We ran r2SCAN+D3(BJ) on carbon bisulfide (Pnma, No. 62) and found that its mean atomic volume is 26.0 Å^3/atom.
When L12 USn3 is calculated with rVV10 (remark: not the ground state), the D(E) averaged from about 0.2 eV below to about 0.2 eV above EF is 1.814 states/eV per atom and the Fermi velocity averaged over the Fermi surface is 2.307 10⁵ m/s.
When tin dichloride (Pnma, No. 62) (keeping the SnBr2 lattice) is calculated with HSE12s, the calculated Eg (direct) is 3.667 eV. In experiments on unstrained SnCl2 (Pnma), the band gap is 3.9 eV.
We ran r²SCAN on PbGeSi4N8 (I-4, No. 82) (+4.5% [100]/[001] shear strain) and found that its calculated Eg (direct) is 2.326 eV.
When stibnite diantimony trisulfide is calculated with DFT-LDA (remark: doubtful: it includes the strain energy of another functional's geometry), the E_f is -0.37 eV atom⁻¹. Experiment gives it a formation enthalpy of -36 kcal/mol (298 K).
When Pb5GeSe3S3 (P4/mmm, No. 123) is calculated with r²SCAN, the harmonic mean of the directional hole effective masses is 0.127 m_0, the G_VRH is 29.57 GPa, the Young's modulus (Voigt–Reuss–Hill average) is 75.09 GPa, the elastic stiffness constant C11 is 97.08 GPa and the elastic stiffness constant C12 is 55.20 GPa.
We ran PET-OMat-S (machine-learned potential) on Pb2MgNSb (P4/mmm) and found that its E_f is 0.04 eV atom⁻¹.
When Ti6C2O (P42/mnm, No. 136) is calculated with DFT-LDA, the calculated energy gap is 0.00 eV.
We ran r²SCAN on Pb2SnSiSb4 (I-4) (at 3 GPa) and found that its lattice parameter a is 8.223 Å, its unit cell dimension c is 6.375 Å, its crystallographic density Dx is 8.075 g/cm^3, its ⟨dNN⟩ is 2.890 Å, its minimum first-shell distance around Sb is 2.763 Å and its d_max from Sb to its first coordination shell is 3.221 Å.
We ran GGA-PBEsol on Pb3CdS4 (Pmm2, No. 25) and found that its E_f is -0.51 eV atom⁻¹.
We ran r²SCAN on Li8Si (I4/mmm) and found that its crystallographic density Dx is 0.891 g/cm^3.
When CuHfN2 (I41/amd, No. 141) is calculated with TM, the calculated energy gap is 0.00 eV.